DFT results

We ran r2SCAN+U+rVV10 on Rb<sub>3</sub>KCr<sub>2</sub>Cl<sub>9</sub> [P-3m1] and found that its net moment is 0.47 μB per atom.
We ran r2SCAN+rVV10 on Ca<sub>3</sub>Cu<sub>2</sub>Zn<sub>2</sub>Bi<sub>4</sub> [P-3m1] and found that its permittivity at 633 nm (ε1) is 30 and its permittivity at 633 nm (ε2) is 22.
We ran r²SCAN on Zr<sub>2</sub>Co<sub>2</sub>Ir<sub>2</sub>ZnIn [P-4m2] and found that its mean Bader charge (Zr) is 1.65 e, its mean Bader charge (Co) is -0.28 e, its mean Bader charge (Ir) is -1.69 e, its mean Bader charge (Zn) is 0.26 e and its mean Bader charge (In) is 0.37 e.
We ran r²SCAN on YbMgTl<sub>2</sub> [Fm-3m] and found that its states at the Fermi level per eV per atom of its element (Yb 5d) is 0.16, its states at the Fermi level per eV per atom of its element (Yb 4f) is 0.41, its states at the Fermi level per eV per atom of its element (Tl 6s) is 0.064 and its states at the Fermi level per eV per atom of its element (Tl 6p) is 0.18.
When NdAsS [Pnma] is calculated with r²SCAN, the states at the Fermi level per eV per atom of its element (Nd 5d) is 0.004, the states at the Fermi level per eV per atom of its element (As 4s) is 0.002, the states at the Fermi level per eV per atom of its element (As 4p) is 0.006 and the states at the Fermi level per eV per atom of its element (S 3p) is 0.001.
We ran r²SCAN on CaZrPd<sub>6</sub> [P4/mmm] and found that its interband ε2 (0.5 eV) is 21, its interband ε2 (0.75 eV) is 8.0, its interband ε2 (1 eV) is 10, its interband ε2 (1.25 eV) is 11, its interband ε2 (1.5 eV) is 9.4 and its interband ε2 (2 eV) is 31.
We ran r2SCAN+rVV10 on C<sub>22</sub>H<sub>18</sub>O<sub>8</sub> [P-1] and found that its mean Bader basin volume (C) is 9.7 Å³, its mean Bader basin volume (H) is 4.7 Å³ and its mean Bader basin volume (O) is 17.2 Å³.
We ran r2SCAN+rVV10 on C<sub>13</sub>H<sub>18</sub>ClNO<sub>2</sub> [P-1] and found that its energy of formation is -0.24 eV per atom.